Relaxed structures from a DFT study of C on In's site at the In core of the 30° Shockley partial in InP (F-43m)

They can include metastable forms and reference structures, such as a clean host or a free molecule. Learned potentials proposed many of the starting structures, and made any amorphous part.

The defect in the dipole's cell (CIn287P288, charge +1), relaxed in r2SCAN:
576
Lattice="22.3452 -20.4671 0.9988 21.172 20.4671 -0.9253 0 0 16.707" pbc="T T T"
P 13.005 9.803 -0.411
In 27.549 7.226 -0.258
P 27.516 9.779 -0.258
In 29.921 10.618 -0.337
In 15.43 10.655 -0.28
P 15.459 13.223 -0.257
P 17.892 6.399 -0.232
P 25.145 6.379 -0.198
In 20.312 7.237 -0.197
P 20.283 9.792 -0.212
In 22.697 10.636 -0.207
P 22.698 13.192 -0.167
In 25.105 14.04 -0.201
In 17.887 14.063 -0.177
P 17.947 16.623 -0.082
P 25.128 16.595 -0.117
In 20.375 17.479 -0.059
In 15.862 0.446 0.033
In 22.97 0.42 0.028
P 13.524 -0.479 0.14
In 28.035 -2.949 0.24
P 32.918 -3.731 0.336
In 13.552 -3.036 0.293
In 11.18 -6.573 0.485
In 32.937 -6.317 0.476
P 11.23 -4.056 0.495
P 8.745 -7.303 0.622
In 6.347 -3.009 0.737
In 35.263 -2.791 0.845
P 6.385 -0.443 0.872
In 4.051 0.472 0.992
P 42.904 -0.427 1.104
In 40.503 0.436 1.168
P 4.405 3.007 1.245
In 6.859 3.838 1.304
P 35.125 -0.147 1.441
P 6.922 6.397 1.419
In 35.878 3.755 1.522
P 9.973 -0.638 1.631
P 35.919 6.329 1.558
In 9.36 7.216 1.614
P 33.553 2.555 1.707
P 11.892 2.925 1.716
In 31.173 7.235 1.701
P 31.146 9.786 1.732
In 11.798 10.688 1.657
C 33.561 0.723 1.806
In 14.302 3.833 1.841
P 14.244 6.392 1.759
P 28.767 6.395 1.824
In 16.666 7.243 1.846
P 16.65 9.805 1.816
In 26.311 10.631 1.836
P 19.184 2.983 1.95
In 28.818 3.843 1.862
P 21.523 6.385 1.899
In 23.933 7.232 1.888
P 23.903 9.787 1.879
In 19.073 10.645 1.874
P 19.089 13.205 1.911
P 26.306 13.186 1.873
In 21.506 14.053 1.93
P 31.942 -0.118 1.952
P 26.432 2.973 1.952
In 21.596 3.83 1.963
P 21.56 16.611 2.022
In 23.973 17.474 1.997
P 24.225 -0.429 2.112
In 12.244 0.412 2.141
In 19.357 0.434 2.13
In 26.633 0.422 2.077
P 16.955 -0.423 2.182
P 19.524 -17.473 2.303
In 21.935 -16.605 2.251
P 22.01 -14.045 2.337
In 24.429 -13.187 2.341
In 21.999 -6.389 2.338
P 21.945 -3.83 2.262
In 17.107 -2.978 2.297
In 24.361 -2.982 2.269
In 17.158 -13.244 2.397
P 17.185 -10.679 2.426
P 24.467 -10.622 2.371
In 19.596 -9.807 2.375
In 26.89 -9.759 2.415
P 19.585 -7.246 2.357
P 26.913 -7.184 2.383
In 14.756 -6.408 2.447
P 14.714 -3.85 2.408
P 29.364 -3.695 2.352
In 31.812 -2.759 2.402
In 29.341 -6.294 2.453
In 9.964 -3.104 2.476
P 31.73 -10.671 2.556
In 12.379 -9.831 2.565
P 12.361 -7.281 2.609
P 34.163 -7.196 2.587
In 7.538 -6.444 2.715
In 36.582 -6.326 2.792
P 7.561 -3.89 2.775
In 7.819 0.431 2.802
P 36.613 -3.736 2.863
In 39.08 -2.966 3
P 2.953 -0.432 3.097
P 39.209 -0.407 3.212
In 0.562 0.444 3.153
In 36.806 0.487 3.333
P 8.133 2.932 3.376
P 37.106 3.017 3.608
In 10.592 3.73 3.743
In 32.404 3.781 3.712
P 10.585 6.317 3.724
In 34.768 7.237 3.654
P 32.384 6.347 3.753
In 13.001 7.224 3.829
P 13.005 9.801 3.765
In 29.935 10.639 3.823
P 17.886 6.386 3.946
In 27.552 7.242 3.91
P 27.526 9.796 3.915
In 15.424 10.671 3.884
P 15.439 13.246 3.895
In 30.326 0.465 3.994
P 15.527 2.976 3.966
P 30.009 2.999 3.962
In 17.953 3.827 4.022
In 25.216 3.834 4.026
P 25.149 6.388 3.974
In 20.306 7.233 3.982
P 20.284 9.792 3.964
In 22.699 10.641 3.971
P 22.713 13.201 4.009
In 17.873 14.063 3.995
In 25.124 14.056 3.976
P 22.817 2.977 4.058
P 17.927 16.624 4.087
P 25.186 16.618 4.058
In 20.355 17.476 4.114
P 20.599 -0.43 4.203
P 27.904 -0.408 4.16
In 15.665 0.43 4.233
In 22.995 0.426 4.181
P 23.127 -17.466 4.335
In 25.55 -16.604 4.339
In 20.729 -2.983 4.342
In 18.341 -16.599 4.401
P 25.628 -14.046 4.432
In 20.8 -13.191 4.427
P 23.229 -7.222 4.431
In 18.38 -6.395 4.446
P 18.326 -3.839 4.377
P 25.61 -3.815 4.37
In 28.031 -2.956 4.403
P 13.225 -0.434 4.367
P 18.387 -14.046 4.476
In 28.054 -13.198 4.497
P 20.82 -10.633 4.461
P 28.094 -10.632 4.513
In 15.998 -9.812 4.522
In 23.237 -9.782 4.453
P 15.978 -7.258 4.516
In 25.651 -6.375 4.455
In 13.478 -2.986 4.473
P 13.6 -10.687 4.616
In 30.519 -9.782 4.621
P 30.538 -7.201 4.562
P 33.004 -3.722 4.553
In 11.118 -6.365 4.669
In 32.956 -6.317 4.653
P 11.061 -3.772 4.687
P 8.739 -7.273 4.792
In 6.433 -3.001 4.905
In 35.446 -2.992 5.023
P 6.726 -0.439 4.996
In 4.279 0.431 5.133
P 42.832 -0.429 5.272
In 40.435 0.443 5.327
P 4.441 2.986 5.41
P 35.744 -0.457 5.465
In 6.881 3.82 5.461
P 6.931 6.384 5.58
In 35.98 3.936 5.708
P 35.974 6.47 5.752
In 9.362 7.212 5.78
In 31.165 7.231 5.846
In 11.794 10.678 5.835
In 33.582 0.659 5.851
P 11.841 2.89 5.923
P 33.571 3.136 5.887
P 14.229 6.368 5.94
P 31.145 9.786 5.886
In 14.274 3.802 6.03
In 28.793 3.851 6.04
P 28.76 6.399 5.992
In 16.654 7.235 6.018
P 16.641 9.801 5.982
In 19.066 10.641 6.048
In 26.31 10.626 6.012
P 19.191 2.984 6.123
P 26.413 2.976 6.121
In 21.602 3.83 6.138
P 21.525 6.385 6.075
In 23.936 7.229 6.064
P 23.901 9.784 6.056
P 19.085 13.203 6.079
P 26.299 13.18 6.056
In 21.504 14.054 6.1
P 31.394 -0.434 6.216
In 26.604 0.428 6.221
P 21.562 16.614 6.185
In 23.976 17.483 6.154
P 16.976 -0.432 6.279
P 24.202 -0.431 6.279
In 19.372 0.433 6.264
In 21.924 -16.608 6.429
P 21.944 -3.826 6.442
In 24.359 -2.982 6.441
P 19.51 -17.474 6.478
P 21.997 -14.05 6.51
In 24.414 -13.193 6.518
P 24.447 -10.635 6.545
P 19.592 -7.226 6.54
In 22.005 -6.382 6.516
P 14.715 -3.858 6.531
P 29.263 -3.813 6.53
In 17.107 -2.985 6.451
In 17.212 -13.175 6.582
P 17.207 -10.625 6.612
In 19.617 -9.781 6.556
In 26.87 -9.792 6.594
P 26.869 -7.229 6.559
In 14.762 -6.415 6.601
In 29.291 -6.379 6.637
In 31.695 -2.974 6.601
In 12.105 0.405 6.563
P 31.727 -10.676 6.728
In 12.378 -9.837 6.695
P 12.365 -7.287 6.693
P 34.162 -7.211 6.772
In 7.532 -6.459 6.902
In 9.928 -3.104 6.916
In 36.596 -6.395 7.007
P 7.529 -3.91 6.996
P 36.651 -3.833 7.121
In 39.092 -2.993 7.2
P 2.979 -0.42 7.183
In 7.673 0.444 7.232
In 0.578 0.442 7.264
P 39.291 -0.436 7.439
In 36.924 0.473 7.598
P 8.085 2.965 7.579
P 9.929 -0.629 7.741
P 37.105 3.02 7.777
In 10.558 3.746 7.939
P 10.572 6.327 7.902
In 34.765 7.302 7.855
P 13.003 9.795 7.943
In 32.329 3.945 7.986
P 32.353 6.48 7.958
In 12.994 7.22 8.006
In 29.925 10.615 7.992
P 15.557 2.982 8.14
P 29.984 3.006 8.128
P 17.891 6.404 8.121
In 27.552 7.228 8.094
P 20.279 9.796 8.142
P 27.519 9.78 8.091
In 15.431 10.639 8.072
In 22.696 10.637 8.149
P 15.462 13.203 8.097
P 22.813 2.973 8.238
In 17.969 3.849 8.194
In 25.215 3.823 8.215
P 25.148 6.377 8.152
In 20.312 7.238 8.159
P 22.693 13.195 8.188
In 17.888 14.049 8.177
In 25.102 14.04 8.154
P 25.122 16.596 8.239
P 27.753 -0.442 8.343
In 30.116 0.465 8.256
P 17.957 16.608 8.275
In 20.382 17.475 8.296
P 20.559 -0.422 8.384
In 15.866 0.447 8.387
In 22.969 0.42 8.358
P 23.132 -17.471 8.501
In 25.557 -16.614 8.499
P 25.577 -3.837 8.549
In 20.713 -2.975 8.517
P 13.527 -0.478 8.493
In 18.34 -16.604 8.585
P 25.628 -14.056 8.598
In 20.805 -13.197 8.61
P 20.82 -10.64 8.639
In 23.234 -9.793 8.634
P 23.217 -7.235 8.61
In 18.371 -6.38 8.625
In 25.634 -6.393 8.635
P 18.305 -3.823 8.555
In 13.554 -3.035 8.645
In 27.994 -2.986 8.589
P 18.395 -14.049 8.657
In 28.057 -13.222 8.665
P 28.089 -10.655 8.688
In 15.991 -9.783 8.706
P 15.963 -7.229 8.699
P 30.528 -7.23 8.743
P 32.984 -3.756 8.739
P 13.579 -10.615 8.802
In 30.515 -9.805 8.801
In 11.183 -6.572 8.834
In 32.949 -6.339 8.841
P 11.231 -4.055 8.845
P 8.748 -7.306 8.963
In 6.345 -3.013 9.093
In 35.422 -2.928 9.2
P 6.378 -0.447 9.227
In 4.04 0.466 9.348
P 42.939 -0.433 9.448
In 40.549 0.434 9.516
P 35.61 -0.39 9.607
P 4.4 3.001 9.601
In 6.853 3.832 9.659
P 6.916 6.389 9.774
In 35.925 3.902 9.883
P 35.973 6.447 9.917
P 9.972 -0.64 9.986
P 33.521 3.131 10.034
In 9.355 7.204 9.968
In 11.792 10.668 10.015
P 11.891 2.924 10.07
P 14.242 6.39 10.114
In 31.144 7.295 10.065
P 31.138 9.835 10.084
In 14.302 3.831 10.195
In 28.815 3.837 10.249
P 28.763 6.393 10.179
In 16.665 7.243 10.203
In 23.941 7.227 10.245
P 16.646 9.805 10.178
P 23.908 9.784 10.232
In 19.07 10.645 10.232
In 26.317 10.63 10.19
P 26.308 13.185 10.226
P 31.261 -0.455 10.328
P 19.188 2.984 10.304
P 26.424 2.974 10.309
In 21.602 3.827 10.321
P 21.528 6.384 10.253
P 19.082 13.205 10.274
In 21.5 14.054 10.288
In 26.562 0.422 10.435
P 21.552 16.613 10.387
In 23.967 17.473 10.356
P 16.966 -0.418 10.536
P 24.172 -0.439 10.464
In 12.243 0.41 10.495
In 19.372 0.435 10.486
In 21.935 -16.615 10.605
P 21.93 -3.832 10.613
In 24.341 -2.99 10.62
P 19.525 -17.477 10.655
P 22.004 -14.057 10.69
In 24.421 -13.208 10.695
P 24.443 -10.649 10.724
In 19.614 -9.786 10.729
P 19.586 -7.231 10.71
P 26.854 -7.247 10.736
In 21.997 -6.387 10.691
P 29.227 -3.841 10.707
In 17.113 -2.972 10.651
In 31.64 -2.957 10.746
In 33.501 0.664 10.656
In 17.206 -13.183 10.755
P 17.205 -10.631 10.781
In 26.864 -9.807 10.769
In 14.76 -6.397 10.802
In 29.274 -6.4 10.809
P 14.718 -3.841 10.761
In 9.965 -3.108 10.829
P 31.724 -10.686 10.912
In 12.381 -9.812 10.925
P 12.364 -7.263 10.963
P 34.162 -7.223 10.954
In 7.545 -6.456 11.067
P 7.563 -3.899 11.128
In 36.594 -6.397 11.176
In 7.814 0.428 11.157
P 36.651 -3.837 11.271
In 39.097 -3.003 11.372
P 2.943 -0.433 11.459
In 0.548 0.438 11.526
P 39.355 -0.455 11.588
In 36.972 0.384 11.691
P 8.131 2.929 11.731
P 37.096 2.963 11.926
In 34.778 7.274 12.023
In 10.59 3.727 12.097
P 10.582 6.314 12.08
P 13.003 9.795 12.125
In 32.377 3.985 12.158
P 32.353 6.509 12.15
In 12.999 7.219 12.185
In 29.94 10.636 12.201
P 15.528 2.976 12.321
P 30.035 2.973 12.313
P 17.887 6.385 12.301
P 25.158 6.382 12.333
In 20.308 7.231 12.336
In 27.561 7.243 12.275
P 20.285 9.79 12.319
P 27.529 9.796 12.272
In 22.701 10.639 12.324
In 15.423 10.661 12.258
P 15.438 13.231 12.294
In 25.125 14.055 12.329
P 22.822 2.975 12.419
In 17.955 3.826 12.377
In 25.223 3.826 12.397
P 22.714 13.2 12.363
In 17.869 14.058 12.366
P 25.187 16.617 12.413
In 30.119 0.398 12.458
P 17.918 16.618 12.48
In 20.344 17.475 12.485
P 20.607 -0.427 12.569
P 27.738 -0.449 12.552
In 15.671 0.43 12.587
In 23.007 0.425 12.564
P 23.119 -17.472 12.696
In 25.543 -16.613 12.697
P 18.329 -3.832 12.734
P 25.56 -3.844 12.727
In 20.732 -2.98 12.702
P 13.229 -0.433 12.721
In 18.315 -16.622 12.753
P 18.39 -14.061 12.828
P 25.622 -14.055 12.789
In 20.798 -13.203 12.784
P 20.813 -10.644 12.816
In 23.228 -9.796 12.81
P 23.208 -7.239 12.787
In 18.386 -6.386 12.804
In 25.626 -6.4 12.812
In 13.481 -2.985 12.829
In 27.973 -2.993 12.765
In 28.048 -13.21 12.854
P 28.086 -10.647 12.869
In 16.008 -9.792 12.882
P 15.983 -7.242 12.873
P 30.527 -7.226 12.915
P 32.979 -3.736 12.882
P 13.608 -10.652 12.978
In 30.514 -9.8 12.98
In 11.12 -6.363 13.028
In 32.943 -6.318 13.006
P 11.063 -3.771 13.042
P 8.742 -7.274 13.155
In 6.435 -3.006 13.258
In 35.439 -2.975 13.367
P 6.723 -0.442 13.351
In 33.598 0.634 13.446
In 4.275 0.428 13.492
P 42.824 -0.431 13.66
P 35.829 -0.483 13.816
In 40.418 0.429 13.761
P 4.44 2.984 13.768
In 6.88 3.819 13.817
P 6.93 6.384 13.938
In 35.95 3.897 14.029
P 35.981 6.441 14.095
In 9.362 7.213 14.138
P 33.575 3.075 14.196
In 11.792 10.686 14.19
P 11.841 2.89 14.277
P 14.229 6.367 14.296
In 31.17 7.235 14.292
P 16.645 9.795 14.348
P 31.146 9.79 14.281
In 14.274 3.801 14.383
In 28.824 3.842 14.383
P 21.527 6.383 14.429
P 28.765 6.395 14.357
In 16.655 7.23 14.376
In 23.939 7.227 14.417
P 23.903 9.783 14.409
In 19.069 10.639 14.404
In 26.312 10.625 14.368
P 19.09 13.199 14.442
P 26.3 13.178 14.41
P 31.486 -0.374 14.513
P 19.193 2.982 14.479
P 26.434 2.973 14.489
In 21.604 3.828 14.496
In 21.507 14.052 14.456
P 21.565 16.612 14.545
In 23.977 17.483 14.51
P 16.978 -0.432 14.636
In 19.375 0.432 14.625
P 24.216 -0.428 14.676
In 26.625 0.425 14.67
P 19.496 -17.481 14.837
In 21.91 -16.614 14.789
P 21.944 -3.826 14.805
In 17.108 -2.985 14.809
In 24.358 -2.981 14.811
P 21.992 -14.056 14.871
In 17.209 -13.185 14.928
In 24.408 -13.197 14.874
P 24.443 -10.638 14.902
In 19.616 -9.785 14.911
In 26.865 -9.794 14.948
P 19.592 -7.229 14.897
P 26.864 -7.232 14.912
In 22.004 -6.383 14.876
P 14.715 -3.858 14.889
P 29.246 -3.814 14.871
In 31.652 -2.898 14.882
In 12.106 0.405 14.916
P 17.209 -10.632 14.966
In 14.762 -6.414 14.961
In 29.285 -6.376 14.978
P 31.726 -10.675 15.089
In 12.379 -9.836 15.063
P 12.365 -7.286 15.055
P 34.155 -7.202 15.126
In 7.534 -6.46 15.261
In 9.929 -3.104 15.27
In 36.574 -6.349 15.383
P 7.531 -3.911 15.351
P 36.592 -3.775 15.522
P 2.977 -0.42 15.546
In 39.047 -2.963 15.569
In 0.577 0.441 15.638
In 7.677 0.446 15.582
P 39.167 -0.408 15.854
P 8.089 2.967 15.932
In 36.715 0.453 16.027
P 9.931 -0.629 16.094
P 37.084 2.993 16.113
In 34.759 7.255 16.199
In 10.56 3.749 16.293
P 10.575 6.33 16.258
P 32.392 6.328 16.349
In 32.436 3.74 16.364
In 12.996 7.226 16.36
P 15.556 2.981 16.494
P 30.015 3.009 16.479
In 17.968 3.846 16.548
In 30.37 0.487 16.636
P 22.817 2.973 16.596
In 25.22 3.825 16.567
P 20.56 -0.424 16.748
P 27.941 -0.4 16.746
P 23.131 -17.47 16.859
In 18.319 -16.618 16.942
In 25.556 -16.609 16.854
P 18.304 -3.83 16.913
P 25.614 -3.814 16.91
In 20.712 -2.978 16.878
P 18.384 -14.062 17.009
P 25.63 -14.05 16.954
In 20.794 -13.199 16.968
In 28.058 -13.213 17.022
P 20.821 -10.64 16.995
P 28.091 -10.644 17.043
In 23.237 -9.784 16.991
P 23.233 -7.225 16.967
In 18.367 -6.388 16.982
In 25.653 -6.373 16.993
In 15.986 -9.804 17.06
P 15.96 -7.246 17.055
P 30.524 -7.21 17.09
P 13.578 -10.655 17.158
In 30.514 -9.789 17.157
